Sr2ZrTiO6 (space group Amm2), at 6 GPa | GGA-PBEsol | maximum distance from Sr to its first-shell neighbors 3.077 Å | volumetric strain -3.771 %